Computed values

Q: What does r²SCAN+rVV10 give for an F atom (in C4F5; bonded to C; F-C 1.36 Å; one of 3 alike) of reacted hexafluorobutadiene (split into F (on Hf) and C4F5 (on O)) on hydroxylated m-HfO2(-111) with 2.3 terminal OH, 2.3 bridging OH and 2.3 H2O per nm² (adsorbate coverage of 0.76 per nm²) (remark: other products may be lower)?
A: The height relative to the topmost heavy atom of the surface before adsorption is 2.8 angstrom.

Task: estimate the LAK on r²SCAN geometries result for a Zn atom (bonded to 5 O; 3.93 Å from the defect) at an O vacancy with one H 2.6 Å away (charge -1; as H on metal; the missing O was bonded to 2 In and 2 Zn; the metals nearest to the vacant site are In at 1.6 Å, In at 2.0 Å, Zn at 2.2 Å, Zn at 2.3 Å and Ga at 3.4 Å) in reduced-density amorphous InGaZnO4 (ρ = 5.24 g cm⁻³) (remark: such values missed their lab check; a learned potential made the glass; metals trap two of the electrons, and in HSE06 such forms are almost never as stable as charge +1).
Answer: ⁶⁷Zn NQCC (C_Q) 13.7 MHz